Q: What does transition-state theory on rev-vdW-DF2//r²SCAN+rVV10 (no better than guessing on published processes) give for the initial uptake of tetrakis(tert-butoxo)hafnium after the inhibitor acetylacetone (enol) (100 Pa; a full layer wherever it stays) on bare Cu(111) surface versus an amorphous Si3N4 surface with 4.3 NH2 per nm² and 4.3 NH per nm² (partial pressure of the precursor: 10 Pa) (remark: this method missed its lab check on sticking probabilities; first steps on ideal surfaces, not a film's selectivity; one patch of a glass that a learned potential made; the slab has a lower form; this approach missed its lab check on selectivity; uptake on Cu(111) may be too high)?
A: The log10 of the uptake selectivity for Cu(111) over Si3N4 (ratio of rates) at 150 °C is -2.0.